With DFT-r2SCAN, we obtain for Sc3TiFe8 (space group R3m) a volume scaling exponent of the magnetic moment of 0.85 and a hydrostatic bulk modulus of 135 GPa.

With DFT-r2SCAN, we obtain for orthorhombic Y7Co2Te2 (space group Imm2, No. 44) a volume scaling exponent of the magnetic moment of 1.35 and a hydrostatic bulk modulus of 58.5 GPa.

Calculations on La5Rh (space group C2/m) with DFT-r2SCAN yield a volume scaling exponent of the magnetic moment of 2.78 and a hydrostatic bulk modulus of 25.0 GPa.

With DFT-r2SCAN, we obtain for orthorhombic V6Mn5Ir (space group Immm, No. 71) a volume scaling exponent of the magnetic moment of 1.67 and a hydrostatic bulk modulus of 112 GPa.

With r²SCAN+rVV10, we obtain for tetragonal MnGeON (space group P4/nmm, No. 129) a volume scaling exponent of the magnetic moment of 0.13 and a hydrostatic bulk modulus of 32.7 GPa.

With DFT-r2SCAN, we obtain for MoMnIr6 (space group P4/mmm) a volume scaling exponent of the magnetic moment of 0.72 and a hydrostatic bulk modulus of 322 GPa.

Calculations on tetragonal LaCoAsN (space group P4/nmm, No. 129) with DFT-r2SCAN yield a volume scaling exponent of the magnetic moment of 2.79 and a hydrostatic bulk modulus of 142 GPa.

Calculations on Hf3MnRu2 (space group P4/mmm) with DFT-r2SCAN yield a volume scaling exponent of the magnetic moment of 2.71 and a hydrostatic bulk modulus of 153 GPa.

With DFT-r2SCAN, we obtain for Sr2RuCu3Ge4 (space group P-4m2) a volume scaling exponent of the magnetic moment of 4.27 and a hydrostatic bulk modulus of 84.2 GPa.

With DFT-r2SCAN, we obtain for Cr2IrAl2B2 (space group Cmmm) a volume scaling exponent of the magnetic moment of 3.27 and a hydrostatic bulk modulus of 242 GPa.

Calculations on hexagonal TiVNi6 (space group P-6m2, No. 187) with DFT-r2SCAN yield a volume scaling exponent of the magnetic moment of 2.30 and a hydrostatic bulk modulus of 222 GPa.

With DFT-r2SCAN, we obtain for hexagonal Ti6AgSn (space group P-6m2, No. 187) a volume scaling exponent of the magnetic moment of 2.18 and a hydrostatic bulk modulus of 110 GPa.

With DFT-r2SCAN, we obtain for tetragonal Ti3FeRu4 (space group P4/mmm, No. 123) a volume scaling exponent of the magnetic moment of 0.51 and a hydrostatic bulk modulus of 227 GPa.

With DFT-r2SCAN, we obtain for Heusler Co2NbAl (space group Fm-3m, No. 225) a volume scaling exponent of the magnetic moment of 1.24 and a hydrostatic bulk modulus of 201 GPa.

With DFT-r2SCAN, we obtain for orthorhombic DyCoGe (space group Pnma, No. 62) (remark: 4f moments left out) a volume scaling exponent of the magnetic moment of 2.38 and a hydrostatic bulk modulus of 93.6 GPa.

With DFT-r2SCAN, we obtain for tetragonal Mn2CuAl3 (space group P4/mmm, No. 123) a volume scaling exponent of the magnetic moment of 1.07 and a hydrostatic bulk modulus of 110 GPa.

Calculations on tetragonal Fe4Ni2GeSi (space group P-4m2, No. 115) with DFT-r2SCAN yield a volume scaling exponent of the magnetic moment of 0.60 and a hydrostatic bulk modulus of 197 GPa.

With DFT-r2SCAN, we obtain for Y3Ni8Ag (space group R3m) a volume scaling exponent of the magnetic moment of 4.86 and a hydrostatic bulk modulus of 134 GPa.

With DFT-r2SCAN, we obtain for FeCoP4 (space group P2/m) a volume scaling exponent of the magnetic moment of 1.85 and a hydrostatic bulk modulus of 166 GPa.

With DFT-r2SCAN, we obtain for hexagonal Mn4InAlC2 (space group P-6m2, No. 187) a volume scaling exponent of the magnetic moment of 0.69 and a hydrostatic bulk modulus of 141 GPa.

With DFT-r2SCAN, we obtain for cubic CuCr4GeS8 (space group F-43m, No. 216) a volume scaling exponent of the magnetic moment of 0.60 and a hydrostatic bulk modulus of 84.8 GPa.

Calculations on Sr2IrN2 (space group I4/mmm) with DFT-r2SCAN yield a volume scaling exponent of the magnetic moment of 1.09 and a hydrostatic bulk modulus of 74.7 GPa.

Calculations on cubic ScCoNiIn (space group F-43m, No. 216) with DFT-r2SCAN yield a volume scaling exponent of the magnetic moment of 0.96 and a hydrostatic bulk modulus of 122 GPa.

Calculations on hexagonal MgFe6As4 (space group P-6m2, No. 187) with DFT-r2SCAN yield a volume scaling exponent of the magnetic moment of 1.16 and a hydrostatic bulk modulus of 98.5 GPa.